When an H atom (of a hydroxyl; nearest O at 0.971 and 2.29 Å; its O has In at 2.23 Å (which has 6 O), In at 2.35 Å (6 O), In at 2.41 Å (6 O)) at interstitial H (charge +1; as a hydroxyl; nearest metals In at 2.5 Å, In at 2.6 Å, In at 2.6 Å, In at 2.9 Å and In at 3.1 Å) in amorphous 10:1:1 indium-gallium-zinc oxide is calculated with HSE06 on r2SCAN geometries (remark: such values missed their lab check, which had only other elements; a learned potential made the glass), the quadrupole coupling C_Q of ²H is 0.284 MHz and the field-gradient asymmetry η is 0.04.